Simulation summary

[r²SCAN+rVV10] F-terminated Si(100)-(2×1) (one F per dimer atom), surface Si atom (bonded to F and 2 Si, and to C of the adsorbate; 1.4 Å below the adsorbate-free surface's top heavy atom) beside reacted CO2 (inserted into a surface Si-Si bond), areal coverage of 0.85 per square nanometer (remark: other products may be lower): Si-F bond distance = 1.60 angstrom, d(Si–Si) = 2.35 angstrom, substrate–adsorbate bond distance d(Si–C) = 1.92 angstrom